Compound  Symmetry  System  Theory  Result
YNi2SiGe  P4/nmm  1 + 1 superlattice  HSE06  E_f -0.83 eV per atom
tetragonal Na2SrCaSb2 (sodium strontium calcium antimonide)  No. 115  superlattice, 2/2 stacking  HSE06  volume per atom 35.2 Å3/atom
tetragonal Mo-Ir-Rh-Co compound Mo4IrRhCo2  No. 129  superlattice, 2/2 stacking  PET-OMat-S (machine-learned potential)  modulus of rigidity (Hill average) 114.1 GPa; polycrystalline Young's modulus (Hill) 297.9 GPa; Poisson's ratio from the Hill-averaged bulk and shear moduli 0.305; vL (polycrystal) 5.855 km/s; aggregate shear-wave velocity VS 3.101 km/s; Debye temperature derived from elastic moduli 428.8 K
trigonal LiYbAg2Sb2 (lithium ytterbium silver antimonide)  No. 164  -  r2SCAN  volume per atom 22.2 Å3/atom
monoclinic WBC  No. 10  superlattice, 1/1 stacking  HISS  calculated bandgap energy 0.00 eV
trigonal LaAgCdP2 (lanthanum silver cadmium phosphide)  No. 156  -  r2SCAN  volume per atom 22.5 Å3/atom
monoclinic Rh2BiSbS2  No. 4  superlattice, 4/4 stacking  PBEsol  E_f -0.56 eV per atom
triclinic Ca2Mg2TaNbN6  No. 1  superlattice, 2/2 stacking  r2SCAN  effective mass of electrons 0.62 mₑ